Computed values

Crystal, System, Functional, Remark, Result
monolayer SnS2 on a polar monolayer of CuBiP2S6, "√3×√3 on 1×1 cells, rotated by 30°, the polar layer strained to fit, as the polar layer's dipole switches from away from SnS2 to toward it", rev-vdW-DF2, not checked against measurements, change in total energy per unit area -1.18 meV/Å^2; change in electrostatic potential difference (top vacuum minus bottom vacuum) 0.605 V; change in ΔEC (EC of SnS₂ minus EC of the polar layer) -0.351 eV; shift in mean atomic-site electrostatic potential of SnS₂ with respect to that of the polar layer 0.346 V
monolayer WS₂ supported on a monolayer of polar α-phase In₂Se₃, "√7×√7 on 2×2 cells, rotated by 19°, the polar layer strained to fit, as the polar layer's dipole switches from away from WS2 to toward it", optB86b-vdW, not checked against measurements; sensitive to the choice of valence shells, change in total energy per unit area 1.17 meV/Å^2